First-principles data

Zr2HgI2Br2 in C2/m, no. 12 / PBEsol (remark: without LO-TO splitting) / highest phonon wavenumber at q = 0 (without LO–TO splitting): 248 1/cm